{"compound": "clean (0001) surface of cobalt", "system": "reaction Hf(NMe2)4 → Hf(NMe2)3* + NMe2* (Hf(NMe2)4 = tetrakis(dimethylamido)hafnium) at a full inhibitor layer of 3-hexyne (bound by hexyne → C6H9* + ½ H2; 3.4 per nm²), less one molecule per cell,, supercell area 1.47 nm², p_gas = 10 Pa", "method": "transition-state theory on r2SCAN+rVV10", "remark": "not checked against measurements; from a constrained structure, not a true saddle; the product can fall back, so it assumes a further step that takes 1 s; with estimated vibrations", "log10 of net reaction events per site per second at 150 °C, disregarding competing reactions": -25.4, "log10 of net reaction events per site per second at 250 °C, disregarding competing reactions": -24.1, "log10 of net reaction events per site per second at 350 °C, disregarding competing reactions": -23.2}
{"compound": "clean (0001) surface of ruthenium", "system": "reaction [C4H11O3P]* + Ru(dmbd)(CO)3 → [C4H11O3P]Ru(dmbd)(CO)2* + CO (Ru(dmbd)(CO)3 = tricarbonyl(2,3-dimethylbutadiene)ruthenium) at a full inhibitor layer of butylphosphonic acid (bound by BuPO3H2 → PC4H10O3* + ½ H2; 5.7 per nm²), less one molecule per cell,, supercell area 1.57 nm², p_gas = 10 Pa", "method": "transition-state theory on rev-vdW-DF2//r2SCAN+rVV10", "remark": "not checked against measurements; a higher saddle may lie on the way; a spectator ligand has slipped on or left its metal; the reference layer relaxed to a lower form; with estimated vibrations", "log10 of net reaction events per site per second at 150 °C, disregarding competing reactions": -35.9, "log10 of net reaction events per site per second at 250 °C, disregarding competing reactions": -29.6, "log10 of net reaction events per site per second at 350 °C, disregarding competing reactions": -25.2}
{"compound": "methylated amorphous SiO2 with 2.8 × 10¹⁴ Si-CH3/cm² and 1.4 × 10¹⁴ OH/cm² (SiOCH model)", "system": "reaction O-H* + Ti(NMe2)4 → O-Ti(NMe2)3* + HNMe2 (Ti(NMe2)4 = tetrakis(dimethylamido)titanium), supercell area 1.45 nm², p_gas = 10 Pa", "method": "transition-state theory on rev-vdW-DF2//r2SCAN+rVV10", "remark": "this method missed its lab check on sticking probabilities; an upper limit; no saddle was found; one patch of a glass that a learned potential made; the slab may have a lower form", "log10 of net reaction events per site per second at 150 °C, disregarding competing reactions": 4.2, "log10 of net reaction events per site per second at 250 °C, disregarding competing reactions": 4.2, "log10 of net reaction events per site per second at 350 °C, disregarding competing reactions": 4.1, "log10 of net reaction events per site per second at 450 °C, disregarding competing reactions": 4.1}
{"compound": "amorphous Si3N4 with surface densities of 4.3 NH2 and 4.3 NH per nm²", "system": "reaction N-H* + HfCl4 → N-HfCl3* + HCl at a full inhibitor layer of benzoic acid (bound by PhCOOH + NH2* → C7H5O2* + NH3; 4.3 per nm²), less one molecule per cell,, supercell area 1.16 nm², p_gas = 10 Pa", "method": "transition-state theory on HSE06-D3(BJ)//r2SCAN+rVV10", "remark": "not checked against measurements; its edge-sharing tetrahedra may be unusually reactive; one patch of a glass that a learned potential made; the slab has a lower form; with estimated vibrations", "log10 of net reaction events per site per second at 150 °C, disregarding competing reactions": -12.6, "log10 of net reaction events per site per second at 250 °C, disregarding competing reactions": -10.6, "log10 of net reaction events per site per second at 350 °C, disregarding competing reactions": -9.2}
{"compound": "pristine (100) surface of TiN", "system": "reaction Mo(NMe2)4 → C8H23MoN4* + H* (by C-H scission, on the surface's metal atoms; Mo(NMe2)4 = tetrakis(dimethylamido)molybdenum) at a full inhibitor layer of butanethiol (bound by BuSH → C4H9S* + ½ H2; 5.6 per nm²), less one molecule per cell,, supercell area 1.78 nm², p_gas = 10 Pa", "method": "transition-state theory on optB88-vdW//r2SCAN+rVV10", "remark": "not checked against measurements; from a constrained structure, not a true saddle; its electronic state is in doubt; the final products' energy is unknown; the inhibitors move aside, over an unknown barrier; the reference layer relaxed to a lower form; with estimated vibrations", "log10 of net reaction events per site per second at 150 °C, disregarding competing reactions": -43.8, "log10 of net reaction events per site per second at 250 °C, disregarding competing reactions": -36.7, "log10 of net reaction events per site per second at 350 °C, disregarding competing reactions": -31.9}
{"compound": "amorphous HfO2 surface bearing 6.7 OH groups per nm²", "system": "reaction GaMe3 → GaMe2* + Me* (GaMe3 = trimethylgallium), supercell area 1.19 nm², p_gas = 10 Pa", "method": "transition-state theory on r2SCAN+rVV10", "remark": "this method missed its lab check on sticking probabilities; one patch of a glass that a learned potential made; the product can fall back, so it assumes a further step that takes 1 s; with estimated vibrations", "log10 of net reaction events per site per second at 150 °C, disregarding competing reactions": -4.2, "log10 of net reaction events per site per second at 250 °C, disregarding competing reactions": -6.2, "log10 of net reaction events per site per second at 350 °C, disregarding competing reactions": -7.6, "log10 of net reaction events per site per second at 450 °C, disregarding competing reactions": -8.6}
{"compound": "clean (110) surface of tungsten", "system": "reaction HfCp(NMe2)3 → Hf(C5H5)(NMe2)2* + NMe2* (HfCp(NMe2)3 = (cyclopentadienyl)tris(dimethylamido)hafnium) at a full inhibitor layer of butyl(dimethylamino)dimethylsilane (bound by SiMe2(nBu)(NMe2) → SiC8H20N* + ½ H2; 2.0 per nm²), supercell area 1.48 nm², p_gas = 10 Pa", "method": "transition-state theory on r2SCAN+rVV10", "remark": "not checked against measurements; from a constrained structure, not a true saddle; the final products' energy is unknown; with estimated vibrations", "log10 of net reaction events per site per second at 150 °C, disregarding competing reactions": -46.4, "log10 of net reaction events per site per second at 250 °C, disregarding competing reactions": -38.9, "log10 of net reaction events per site per second at 350 °C, disregarding competing reactions": -33.7}
{"compound": "clean (111) surface of copper", "system": "reaction [C5HF6O2]* + Hf(NMe2)4 → NMe2* + [C5HF6O2]Hf(NMe2)3* (Hf(NMe2)4 = tetrakis(dimethylamido)hafnium) at a full inhibitor layer of hexafluoroacetylacetone (enol) (bound by Hhfac → C5HO2F6* + ½ H2; 2.7 per nm²), supercell area 1.48 nm², p_gas = 10 Pa", "method": "transition-state theory on optB88-vdW//r2SCAN+rVV10", "remark": "not checked against measurements; a surface atom is drawn up, over an unknown barrier; from a constrained structure, not a true saddle; the product can fall back, so it assumes a further step that takes 1 s; with estimated vibrations", "log10 of net reaction events per site per second at 150 °C, disregarding competing reactions": -16.2, "log10 of net reaction events per site per second at 250 °C, disregarding competing reactions": -16.7, "log10 of net reaction events per site per second at 350 °C, disregarding competing reactions": -16.9}
{"compound": "amorphous Al2O3 surface bearing 7.2 OH groups per nm²", "system": "reaction [C5H7O2]* + MoO2Cl2 → Cl* + [C5H7O2]MoO2Cl* at a full inhibitor layer of acetylacetone (enol) (bound by Hacac + OH* → C5H7O2* + H2O; 3.6 per nm²), less one molecule per cell,, supercell area 1.11 nm², p_gas = 10 Pa", "method": "transition-state theory on optB88-vdW//r2SCAN+rVV10", "remark": "not checked against measurements; a surface atom is drawn up, over an unknown barrier; from a constrained structure, not a true saddle; one patch of a glass that a learned potential made; the product can fall back, so it assumes a further step that takes 1 s; the slab has a lower form; the top may be a constrained point on the way into the layer; with estimated vibrations", "log10 of net reaction events per site per second at 250 °C, disregarding competing reactions": -11.5, "log10 of net reaction events per site per second at 400 °C, disregarding competing reactions": -12.0, "log10 of net reaction events per site per second at 550 °C, disregarding competing reactions": -12.2}
{"compound": "clean (110) surface of molybdenum", "system": "reaction [C2H5O]* + HfCl4 → Cl* + [C2H5O]HfCl3 at a full inhibitor layer of ethanol (bound by EtOH → C2H5O* + ½ H2; 5.9 per nm²), less one molecule per cell,, supercell area 1.54 nm², p_gas = 10 Pa", "method": "transition-state theory on optB88-vdW//r2SCAN+rVV10", "remark": "not checked against measurements; from a constrained structure, not a true saddle; its electronic state is in doubt; the reference layer relaxed to a lower form; the top may be a constrained point on the way into the layer; with estimated vibrations", "log10 of net reaction events per site per second at 150 °C, disregarding competing reactions": -5.0, "log10 of net reaction events per site per second at 250 °C, disregarding competing reactions": -4.1, "log10 of net reaction events per site per second at 350 °C, disregarding competing reactions": -3.3}